Computed values

- Ta2V (space group Fmmm), (001) surface, 19.9 Å film: MACE-MPA-0 (machine-learned potential) γ_surf 2.30 J/m^2
- hexagonal NbMoSe2Te2 (space group P-6m2), tantalum replacing niobium, sublattice concentration 1/4: optB88-vdW (remark: doubtful) near-Fermi-level density of states (DOS, window half-width ≈ 0.4 eV) 0.445 states/eV per atom
- rhombohedral NaLiTa2O6 (space group R3): HSE06@PBE calculated bandgap 5.20 eV
- hexagonal lithium peroxide (11-20) (space group P63/mmc), thickness t = 7.9 Å: GGA-PBE E_vac − E_CBM 2.67 eV
- MgCd3I8, two-dimensional (2D) nanosheet: revTPSS (remark: doubtful: it includes the strain energy of another functional's geometry) ΔE_mix vs. isostructural 2D CdI2 and 2D MgI2 1.555 meV/atom
- hexagonal MnTe (manganese(II) telluride) (space group P63/mmc), neutral manganese interstitial, periodic cell with 32 atoms: r2SCAN+rVV10 (remark: not the ground state) near-Fermi-level density of states (DOS, window half-width ≈ 0.4 eV) 0.551 states/eV per atom, spin polarisation in the vicinity of the Fermi level 1.22 %, total spin magnetic moment of the cell 68.44 μ_B, largest on-site spin moment 4.011 μ_B
- TaSiC2 (space group P63mc), (11-20) surface, 6.4 Å film: RPBE near-Fermi-level density of states (DOS, window half-width ≈ 0.2 eV) 0.248 states/eV per atom
- tetragonal Sr5Si3 (space group I4/mcm), neutral vacant silicon site (9-fold site), 32-atom supercell, Si-rich conditions: GGA-PBEsol E_form 1.61 eV
- tetragonal VTaO4 (100) (space group I-4m2), thickness t = 5.8 Å: r2SCAN+rVV10 magnetic moment per atom 0.29 μB per atom
- zinc-blende gallium(III) nitride (110) (space group F-43m), thickness t = 9.5 Å: PBE0@PBE VBM depth below vacuum 6.99 eV [expt.: GaN (P63mc): ionisation energy = 7.5 eV (p-type; sum of electron affinity and band gap)]
- monoclinic NbWS2Se2 (space group Cm), two-dimensional (2D) nanosheet, number of layers: 2: PW91 near-Fermi-level density of states (DOS, window half-width ≈ 0.2 eV) 0.542 states/eV per atom
- WSiC2 (space group R3m), N substituting for C (4-fold site), 1 in 14: GGA-PBE ΔE_sub -1.48 eV
- tetragonal Mn2CoNi (110) (space group P4/mmm), thickness t = 4.0 Å: BLYP magnetic moment per atom 2.11 μB per atom
- In3PSb2 (space group P3m1), Pb substituting for In (next to 4 Sb), 1 in 12: optB88-vdW near-Fermi-level density of states (DOS, window half-width ≈ 0.4 eV) 0.134 states/eV per atom
- monoclinic TiZr2SiO8 (space group C2/m): GGA-PBEsol hole eff. mass (directional harmonic avg.) 2.039 m_0
- orthorhombic Ba2CdAs2 (100) (space group Cmc21), thickness t = 4.6 Å: GGA-PBE (remark: doubtful: it includes the strain energy of another functional's geometry) γ_surf 0.51 J/m^2
- orthorhombic Fe6Co5Ni (space group Pmmm), copper replacing iron (next to 6 Co and 2 Ni), 16.7% Cu doping: GGA-PBEsol unit cell dimension a 2.803 Å, lattice parameter b 5.594 Å, unit-cell parameter c 8.385 Å, avg. dopant–NN distance (8 neighbors) 2.459 Å, per-atom volume change ΔV/V_0 -0.252 %
- rhombohedral Li2AgGe (0001) (space group R-3m), thickness t = 14.4 Å: r²SCAN electronic DOS g(E_F) 0.142 states/eV per atom
- tetragonal TaNbSe8 (110) (space group P422), thickness t = 8.3 Å: DFT-LDA work function 4.17 eV
- orthorhombic CdZn3S2O2 (space group Amm2): GGA-PBEsol mean bond length at the S site for 4-fold coordination 2.362 Å
- rhombohedral CdHgSSe (11-20) (space group R3m), thickness t = 8.4 Å: Stillinger-Weber (force field) γ_surf 0.72 J/m^2
- cubic ScLiSn (space group F-43m), neutral vacant tin site, periodic cell with 24 atoms: GGA-PBE average displacement of first-nearest-neighbor atoms away from the defect site -0.254 Å, maximum displacement of a host atom from its unrelaxed position 0.254 Å
- cubic NaTlGeF6 (space group F-43m): PET-MAD-S 1.6 (machine-learned potential) (remark: without LO-TO splitting) highest phonon wavenumber at q = 0 (without LO–TO splitting) 602 cm^-1
- trigonal AgCrTe2 (11-20) (space group P-3m1), thickness t = 4.2 Å: HSE magnetic moment per atom 0.75 μB per atom